Computed values

1. one Si atom replacing C in the vicinity of the SiO2/4H-SiC(11-20) interface, 0.3 Å into the 4H-SiC from interface 2, at a site bonded to 1 O + 3 Si: r2SCAN (remark: one site in one model; one charge is only metastable; includes a wider rearrangement of the stack; the same calculation in HSE06 missed its lab check) position of the 0/-2 charge transition level relative to the valence-band maximum of 4H-SiC 2.91 eV